At the MACE-MPA-0 (machine-learned potential) level, W2GeSiO8 [Cmm2, No. 35] shows a modulus of rigidity (Hill average) of 104.9 GPa, a VRH Young's modulus of 268.4 GPa, a ν_VRH of 0.280, a longitudinal wave velocity of the polycrystalline aggregate of 6.621 km s⁻¹, a polycrystalline transverse sound velocity of 3.660 km s⁻¹ and a Θ_D (elastic) of 553.7 K.

According to DFT-r2SCAN, a sheet of GaSe has an ionization energy of 6.05 eV.

According to DFT-r2SCAN, a 2D sheet of InSe has a CBM depth below vacuum of 4.26 eV.

According to DFT-PBE, CdCuZnTe3 [Imm2, No. 44] (-0.5% strain applied along the [010] axis) has an average DOS within approximately ±0.2 eV of the Fermi level of 0.492 states/eV per atom.

According to SevenNet-l3i5 (machine-learned potential), PtPd2NiSi4 [Pm] has a modulus of rigidity (Hill average) of 36.57 GPa and a VRH Young's modulus of 101.5 GPa.

At the DFT-r2SCAN level, a sheet of Ga2TeSe (+0.5% biaxial strain in its plane) shows an E_strained − E_unstrained of 0.307 meV/atom and a mean in-plane stress (σ_xx + σ_yy)/2 (negative in compression) of 0.449 N/m.

According to PBE+D3(BJ), 1T-HfS2 [P-3m1] (-2% biaxial strain in the (0001) plane) has a lattice constant a of 3.526 angstrom, a c-axis lattice parameter of 5.796 angstrom, a mass per unit volume of 6.455 g/cc, a nearest-neighbor distance averaged over all atoms of 2.521 angstrom, a smallest first-neighbour distance of sulfur of 2.521 angstrom and a longest S bond length in the first coordination shell of 2.521 angstrom. Experiment gives unstrained HfS2 (hexagonal, P-3m1) a = 3.64, c = 5.84 Å and a density of 6 g/cm³.

At the PET-OMat-S (machine-learned potential) level, GaAl2N3 [P3m1, No. 156] shows a wavenumber of the lowest-lying optical phonon at the Brillouin zone centre (negative if imaginary) of 148.0 cm⁻¹.